DFT results

r2SCAN on HSE06 geometries predicts that a Fe-for-Y substitution (Fe_{Y}) in cubic yttrium(III) oxide (charge -2, spin 3/2, on the Y site with 6 O at a mean 2.28 Å, about C1 symmetry, nucleus: Y with 6 O at 2.23 to 2.35 Å, 3.27 Å from the atom with the most spin) (remark: hardly checked against measurements for such a metal; the isotropic part lacks core polarization) has a ⁸⁹Y isotropic hyperfine coupling constant of 4.32 MHz and a ⁸⁹Y dipolar hyperfine coupling constant T (A∥ = A_iso + 2T) of 0.25 MHz.